We ran RPBE + dilute-defect thermodynamics on LaSi2 (I41/amd) (0.2 at.% excess La) (remark: the same calculation in r2SCAN missed its lab check on diffusion in compounds) and found that its E$_a$,eff for V_Si-mediated diffusion along [001] at 300 °C (formation + migration) is 0.48 eV and its total effective activation energy Q$_c$ for diffusion parallel to the c axis by the La antisite/vacancy defect pair at 300 °C, sum of formation and migration terms is 3.77 eV.